The initial uptake of (tert-butylimido)tris(dimethylamido)tantalum with no inhibitor on pair of bare Cu(111) and, as its reference, amorphous SiO2 with 4.1 OH/nm² (at 10 Pa precursor) was studied in transition-state theory on rev-vdW-DF2//r²SCAN+rVV10 (no better than guessing on published processes) (remark: this method missed its lab check on sticking probabilities; first steps on ideal surfaces, not a film's selectivity; one patch of a glass that a learned potential made; the limits are for a further step that takes 1 s or no time; the slab has a lower form; this approach missed its lab check on selectivity; uptake on Cu(111) may be too high), where its lower limit of log10 r_uptake(Cu(111)) − log10 r_uptake(SiO2) at 150 °C equals -2.6, its lower limit of log10 r_uptake(Cu(111)) − log10 r_uptake(SiO2) at 250 °C equals -3.8, its upper bound on log10 of the uptake-rate ratio, Cu(111) to SiO2, at 150 °C equals -1.0 and its upper bound on log10 of the uptake-rate ratio, Cu(111) to SiO2, at 250 °C equals -2.5.